Simulation summary

theta-aluminum oxide, defect pair of Al-site Ca and the Al vacancy, in the lowest form on its migration path | GGA-PBEsol (remark: depends on the cell's size; a rival form or path lies close; not checked against measurements) | relaxation volume (charge -4, Fermi level at the valence band top): 11.9 Å³ | relaxation volume (charge -4, Fermi level at the conduction band bottom): -16.9 Å³
monoclinic zirconium dioxide, defect pair of Zr-site Al and O-site C, in its lowest form at each charge | HSE06 (remark: not checked against measurements) | relaxation volume (charge +3, Fermi level at the valence band top): 4.3 Å³ | relaxation volume (charge +3, Fermi level at the conduction band bottom): 2.6 Å³ | slope of the formation energy with tensile biaxial strain in the (001) plane (charge +3, Fermi level at the valence band top): -50 meV/% | slope of the formation energy with tensile strain under uniaxial stress along [100] (charge +3, Fermi level at the valence band top): -4 meV/%